DFT results

HSE predicts that C on S's site next to Mo on W's site in 2H-WS2 (space group P63/mmc) (2H polytype, at the measured lattice, charge 0, Cs symmetry) has an average distance between the defect C atom and 2 neighboring W atoms of 2.011 angstrom.